Task: estimate the HSE06 result for substitutional Ti on the N site (Ti_N) in freestanding monolayer h-BN (remark: the same atoms are lower as another defect; such sites, shapes and spins missed their lab check).
Answer: shortest Ti–B interatomic distance at charge 0 2.15 Å, Q<sub>B</sub>(Ti) at q = 0 0.87 e, total spin magnetization for charge state -1 0.0 μ_B, shortest Ti–B interatomic distance at charge -1 2.14 Å and Q<sub>B</sub>(Ti) at q = -1 0.60 e

Q: What does DD-RSH-CAM give for a titanium interstitial defect in c-BP?
A: The distance between Ti and its nearest neighbor B in the +2 charge state is 2.06 Å, the distance between Ti and its nearest neighbor B in the 0 charge state is 2.00 Å and the distance between Ti and its nearest neighbor B in the -1 charge state is 2.01 Å.